Calculated properties

otherwise H-terminated Al₀.₂₅Ga₀.₇₅N(0001), reaction CH3* + H* → CH4(g) (recombinative desorption) at two neighbouring top atoms (Ga-CH3 and Ga-H), fractional H surface coverage 0.75, slab supercell with 1.04 nm² surface area per side
functional: rev-vdW-DF2//r2SCAN+rVV10
remark: r2SCAN+rVV10 missed its lab check on barriers; one random arrangement of the alloy
activation barrier: 2.29 eV
reverse barrier (from the adsorbed products): 0.57 eV

SiHCl₂(ads) → SiHCl(ads) + Cl(ads) on CoSi(100) with mixed Co/Si termination
functional: optB88-vdW//rev-vdW-DF2
remark: the same calculation in rev-vdW-DF2 missed its lab check
activation barrier from the adsorbed reactant: 0.20 eV

ZnO (zinc oxide), Hᵢ–Na_Zn, minimum-energy configuration at every charge state
functional: HSE06
remark: not checked against measurements
lowest principal value of the elastic dipole (positive if it expands the crystal) (charge 0): 7.9 eV
middle principal value of the elastic dipole (positive if it expands the crystal) (charge 0): 8.6 eV
highest principal value of the elastic dipole (positive if it expands the crystal) (charge 0): 9.1 eV

an isolated pair of neutral V and Co atoms, lowest electronic state found, relative to the separate atoms
functional: scalar-relativistic CCSD(T)
remark: not checked against measurements
interaction energy (1.8 Å apart): 0.064 eV

substitutional Ti at the Cu site 3.5 Å below the Al-terminated θ-CuAl₂(001) surface
functional: rev-vdW-DF2
remark: this method missed its lab check on pure metals
substitution energy (Ti taken from solid Ti, Cu returned to solid Cu): 1.20 eV

low-density amorphous InGaZnO₄ (4.75 g/cm³), O atom (bonded to 1 In and 2 Ga at 1.83 to 2.12 Å), non-defective cell, melt-quench realization 2
functional: r²SCAN
remark: such values missed their lab check; a learned potential made the glass
quadrupole coupling C_Q of ¹⁷O: 4.93 MHz
field-gradient asymmetry η: 0.78

H-terminated GaN(0001), reaction GaCH3(g) + H* → GaH(CH3)* (insertion in a surface bond) at a surface Ga atom, fractional H surface coverage 0.75, slab supercell with 1.05 nm² surface area per side
functional: r2SCAN+rVV10
remark: not checked against measurements; other bonds change too
reaction energy (from the separated reactants to the product): -2.31 eV

clean Si(001)-2×1, band of the Si-Sn stretch of SnH3 bonded to Si (mixed with the motion of the slab's own bonds; one mode per cell) at the reacting site after the step SnH4(g) → SnH3* + H* (at the two atoms of one dimer (bare Si and bare Si)), 2.4 nm² cell
functional: PBEsol
remark: not checked against measurements; the product may have lower forms; less sure, as it couples to atoms that were held; rough, from few k-points
infrared intensity (per cell, summed over both in-plane directions): 7.1 km/mol